compound; case; method; remark; cobalt solute magnetic moment [Bohr magnetons]
Co_Si at the Σ9 (221)[1-10] STGB in fluorite-type CoSi2; 0.79 at/nm² of solute; DFT (r2SCAN); "a lower, rearranged form isn't counted; the functionals differ on the solute's moment"; 1.03